DFT results

## indium gallium zinc oxide in P2/m, gallium-site vacancy neighboring an aluminum substitutional on gallium (V_{Ga}–Al_{Ga}), Ga and Zn ordered in rows, charge -3, C1 symmetry
RPBE at r2SCAN's lattice results
average Al–O bond length over 2 bonds to the defect Al: 1.781 Å